Cs2PtF6 (P-3m1)
functional: PBE
formation energy: -2.18 eV per atom

CuCdFe4O8 (Cm)
functional: r2SCAN+U
formation energy: -1.47 eV per atom

Ba2Gd2Sn3Te8 (P2)
functional: r2SCAN+rVV10
formation energy: -1.14 eV per atom

BaNbO2N (Pmc2_1)
functional: r²SCAN
formation energy: -2.55 eV per atom

MoSCl3 (C2/c)
functional: PBE
formation energy: -0.83 eV per atom

ilmenite-type NaMnCl3
functional: r2SCAN+U+rVV10
formation energy: -1.81 eV per atom
experiment: formation enthalpy -214.5 kcal/mol, or -1.86 eV/atom (298 K, solution calorimetry)

RbOH·H2O (Cmc2_1)
functional: r2SCAN+rVV10
formation energy: -1.31 eV per atom
experiment: RbOH(H2O) (phase not stated): formation enthalpy -1.285 eV/atom (298 K)

Hg3O2I (P-1)
functional: r2SCAN+D4
formation energy: -0.36 eV per atom

HfTiMo4 (F-43m)
functional: PBE
formation energy: -0.08 eV per atom

YAu5 (F-43m)
functional: r²SCAN
formation energy: -0.47 eV per atom

YbCd2Sb2 (P-3m1)
functional: r²SCAN
formation energy: -0.56 eV per atom

HoRu2Si2 (I4/mmm)
functional: r²SCAN
formation energy: -0.97 eV per atom

V2OF5 (P1)
functional: r2SCAN+rVV10
formation energy: -3.18 eV per atom

Nb9Se (P4/m)
functional: r2SCAN+rVV10
formation energy: -0.11 eV per atom

Sc5MnSi4 (C2/m)
functional: PBE
formation energy: -0.69 eV per atom

K3AgO (Pm-3m)
functional: r2SCAN+rVV10
formation energy: -0.64 eV per atom

CaNi2Si3 (I4/mmm)
functional: r²SCAN
formation energy: -0.51 eV per atom

KPdSbO5 (C2/m)
functional: r2SCAN+rVV10
formation energy: -1.29 eV per atom

PtPb2 (I4/mmm)
functional: PBE
formation energy: -0.10 eV per atom

Lu8Te (P-62m)
functional: r²SCAN
formation energy: -0.31 eV per atom

Ba2Sr2Nb2O9 (P6_3/m)
functional: r2SCANh
formation energy: -3.17 eV per atom

LuBi(BO3)2 (P-1)
functional: r²SCAN
formation energy: -2.62 eV per atom

LaMnZn (P4/nmm)
functional: r²SCAN
formation energy: -0.16 eV per atom

InAlSb2 (R3m)
functional: r²SCAN
formation energy: -0.24 eV per atom